{"formula": "tetragonal Fe2Ni3Au", "sg": "P4/mmm", "case": "cell parameters taken from Fe2Ni3Cu", "xc": "r2SCAN meta-GGA", "lowest optical phonon frequency at Γ (imaginary shown as negative) [cm^-1]": 83.29}
{"formula": "orthorhombic NiSi2P3", "sg": "Imm2", "case": "ε = +3% along [100], all other strain components zero", "xc": "DFT-LDA", "remark": "doubtful", "strain energy per atom [meV/atom]": 8.930}